{"formula": "trigonal W3TaSe7Te", "sg": "P3m1", "case": "bismuth substituting for tellurium, 1-in-4 replacement", "xc": "BEEF-vdW", "density of states within about 0.4 eV of the Fermi level [states/eV per atom]": 0.189}
{"formula": "monoclinic Ag3Au(0 1 0)", "sg": "C2/m", "case": "8.6 Å thick", "xc": "DFT (LDA)", "work function [eV]": 4.53}
{"formula": "trigonal IrMgP", "sg": "P31m", "case": "neutral oxygen interstitial defect, 27-site supercell, all Δμ = 0 relative to the elemental phases", "xc": "DFT-PBEsol", "defect formation energy [eV]": 0.04}
{"formula": "hexagonal Sr2Ba3Sb3", "sg": "P63/mcm", "case": "neutral barium antisite on the strontium site, 32-site supercell, all Δμ = 0 relative to the elemental phases", "xc": "MACE-MPA-0 (machine-learned potential)", "defect formation energy [eV]": 0.01}
{"formula": "karrooite (magnesium dititanate)", "xc": "RS-DDH", "calculated widest gap near the Fermi level [eV]": 4.933, "calculated gap between filled and empty levels [eV]": 4.933, "expt.": "band gap 3.4 eV (pseudobrookite)"}
{"formula": "tetragonal TaKN2", "sg": "I-42d", "case": "carbon substituting for nitrogen, 1-in-16 replacement", "xc": "DFT (LDA)", "remark": "doubtful: it includes the strain energy of another functional's geometry", "substitution energy [eV]": 5.10}
{"formula": "rhombohedral Al3Cu4(11-20)", "sg": "R3m", "case": "5.4 Å thick", "xc": "EAM (force field)", "surface energy [J/m²]": 1.32}
{"formula": "tetragonal Ir4Mn(1 1 0)", "sg": "I4/m", "case": "12.7 Å thick", "xc": "HISS", "remark": "not the ground state; doubtful: it includes the strain energy of another functional's geometry", "surface energy [J/m²]": 3.39}
{"formula": "GaSeF", "sg": "Pnnm", "case": "sheet, 1 layer", "xc": "HSE06+D3", "ionization potential [eV]": 8.38}
{"formula": "CuAlTe2", "sg": "I-42d", "case": "Be substituting for Al, 1 in 8", "xc": "DFT-PBEsol", "remark": "doubtful", "substitution energy [eV]": 0.49}
{"formula": "triclinic Mo2Nb2S5Se3", "sg": "P1", "case": "tellurium substituting for selenium (site 1 of 3), 1-in-6 replacement", "xc": "DFT-r2SCAN", "density of states within about 0.4 eV of the Fermi level [states/eV per atom]": 0.544}
{"formula": "tetragonal ZrMg(1 0 1)", "sg": "P4/nmm", "case": "8.7 Å thick", "xc": "DFT-r2SCAN", "work function [eV]": 3.54}
{"formula": "Pt5PdS12", "sg": "C2/m", "xc": "BEEF-vdW", "remark": "doubtful: it includes the strain energy of another functional's geometry", "energy of formation [eV per atom]": -0.32}
{"formula": "orthorhombic Ga5Zr3", "sg": "Cmcm", "case": "mercury substituting for gallium (site 1 of 3), 1-in-20 replacement", "xc": "DFT-HSE06", "density of states within about 0.4 eV of the Fermi level [states/eV per atom]": 0.313}
{"formula": "ZrSn2SSe5", "sg": "Cm", "case": "sheet, 2 layers", "xc": "HSE12s", "calculated smallest direct gap [eV]": 1.449}
{"formula": "orthorhombic silver thioarsenate", "sg": "Pmn21", "xc": "mTASK", "median energy of the optical transitions [eV]": 5.794}
{"formula": "rhombohedral PdPt2RhSc4", "sg": "R-3m", "xc": "OFR2", "density of states within about 0.4 eV of the Fermi level [states/eV per atom]": 0.586}
{"formula": "hexagonal Zn2CuPdBa4(11-20)", "sg": "P-6m2", "case": "8.9 Å thick", "xc": "DFT-HSE06", "work function [eV]": 2.49}
{"formula": "orthorhombic scandium vanadate", "sg": "Cmcm", "case": "hafnium substituting for vanadium, 1-in-6 replacement", "xc": "DFT-r2SCAN", "lattice constant a [Å]": 5.725, "lattice constant b [Å]": 8.513, "lattice constant c [Å]": 6.513, "mean distance from the doped site to its 4 nearest neighbours [Å]": 1.938, "change in volume per atom [%]": 1.659}
{"formula": "tetragonal Sc5SiS4", "sg": "I4/m", "case": "aluminum substituting for silicon, 1-in-4 replacement", "xc": "DFT-HSE06", "remark": "doubtful: it includes the strain energy of another functional's geometry", "substitution energy [eV]": 1.72}
{"formula": "orthorhombic Cd3Mg2S4Se", "sg": "Imm2", "case": "tellurium substituting for sulfur (site 2 of 4), 1-in-20 replacement", "xc": "DFT-PBEsol", "substitution energy [eV]": 0.75}
{"formula": "monoclinic Y2SSe2", "sg": "C2/m", "xc": "DFT (LDA)", "volume [Å³ per atom]": 25.7}
{"formula": "trigonal NiPd(11-20)", "sg": "P3m1", "case": "4.0 Å thick", "xc": "DFT-PBEsol", "work function [eV]": 4.77}
{"formula": "rhombohedral AlPd6La2(0001)", "sg": "R-3m", "case": "5.8 Å thick", "xc": "PET-OMat-S (machine-learned potential)", "surface energy [J/m²]": 0.81}